Relaxed structures from a DFT study of the gas-phase oxidative addition Pt(CH3)2(CO) + N2H4 → Pt(CH3)2(NH2)2(CO)

They can include metastable forms and fragments. Learned potentials proposed many of the starting structures.

A free molecule (3 C, 10 H, 2 N, 1 O and 1 Pt atoms, singlet), relaxed in ωB97X-D3(BJ):
17
pbc="F F F"
Pt 0.221 0.292 0.305
C -1.649 -0.237 -0.418
H -2.31 -0.134 0.456
H -1.668 -1.279 -0.765
H -2.007 0.411 -1.23
C 0.63 -0.271 -1.647
H 1.697 -0.03 -1.767
H 0.041 0.249 -2.414
H 0.494 -1.355 -1.75
C -0.029 2.117 -0.228
O -0.22 3.185 -0.56
N 0.563 -1.589 0.844
H 0.408 -1.714 1.839
H -0.045 -2.249 0.371
N 1.094 0.793 2.007
H 1.504 0.09 2.604
H 1.276 1.721 2.352

The reactants' complex (3 C, 10 H, 2 N, 1 O and 1 Pt atoms, singlet), relaxed in ωB97X-D3(BJ):
17
pbc="F F F"
Pt -0.22 0.387 -0.245
C -1.87 0.565 -1.448
H -1.554 0.485 -2.501
H -2.562 -0.269 -1.242
H -2.427 1.507 -1.329
C 0.033 -1.513 -1.043
H 1.058 -1.636 -1.445
H -0.101 -2.278 -0.252
H -0.665 -1.766 -1.855
C -0.514 2.143 0.437
O -0.737 3.2 0.803
N 1.56 -0.066 0.945
H 1.767 -1.043 0.755
H 2.337 0.491 0.603
N 1.416 0.202 2.344
H 2.023 -0.406 2.884
H 0.455 -0.003 2.589
